Simulation summary

With rVV10, we obtain for Se_{Br} in Tl2O2ClBr [Pmm2, #25] (1 out of 4) a total spin moment per cell of 1 μ_B and a largest atomic spin magnetic moment of 0.647 μ_B. With PET-OMAD-S (machine-learned potential), we obtain for a neutral Ag vacancy in AgAuSn [F-43m] (24-atom cell, from the pure elements) a formation energy of 0.5 eV.